Calculated properties

C24H28N2O6 in P-1 by r2SCAN+rVV10 -> elastic constant (C24) -4.7 GPa, elastic constant (C25) -4.8 GPa, elastic constant (C26) 2.3 GPa, elastic constant (C34) -4.5 GPa, elastic constant (C35) -2.0 GPa, elastic constant (C36) -0.9 GPa
Bi2La4TeSe in P2/m by r2SCAN+rVV10 -> elastic constant (C11) 98.9 GPa, elastic constant (C12) 30.8 GPa, elastic constant (C13) 46.6 GPa, elastic constant (C22) 101 GPa, elastic constant (C23) 46.9 GPa, elastic constant (C33) 85.0 GPa
Sc4SiSe2 in Cmcm by DFT-r2SCAN -> elastic constant (C11) 141 GPa, elastic constant (C12) 58.2 GPa, elastic constant (C13) 52.8 GPa, elastic constant (C22) 118 GPa, elastic constant (C23) 67.4 GPa, elastic constant (C33) 135 GPa
monoclinic FeAsO4 in P21/c by r2SCAN+U -> elastic constant (C46) -1.6 GPa